Computed values

A nearest-neighbor Zn_Si–Zn_Si pair in diamond cubic elemental silicon in Fd-3m (charge 0, spin 1, about D3d symmetry, nucleus: Si with 4 Si at 2.34 to 2.36 Å, 2.34 Å from the atom with the most spin, mean of 12 alike) was studied in DD-PBE0 on HSE06 geometries (remark: the ground state is unsure; probably depends on the cell's size), where its Voronoi spin population of the atom equals 0.017 electrons.

Cr on Si's site in alpha-quartz SiO2 in P3221 (charge 0, spin 1, about C2 symmetry, nucleus: Si with 4 O at 1.61 to 1.62 Å, 3.13 Å from the atom with the most spin, mean of 2 alike, the lower in isotropic coupling's size of 2 such) was studied in PBEsol on HSE06 geometries, where its Voronoi spin population of the atom equals 0.007 electrons.